{"compound": "InAl2NP2", "space_group": "Imm2", "system": "(100) facet, 9.4 Å slab", "method": "hybrid DFT (HSE06)", "ionisation energy [eV]": 5.99}
{"compound": "FeCu4S4", "space_group": "I-42m", "method": "DFT (r2SCAN)", "net magnetic moment μ [Bohr magnetons per atom]": 0.44}